r²SCAN run on additional potassium atom in the amorphous CaMgSi2O6 matrix, charge state q = +1, electron chemical potential at midgap, average over the cells' most stable sites (remark: not checked against measurements; a learned potential made the glass) finished: incorporation energy with respect to bulk K = -1.78 eV, solution energy relative to an isolated K atom = -2.62 eV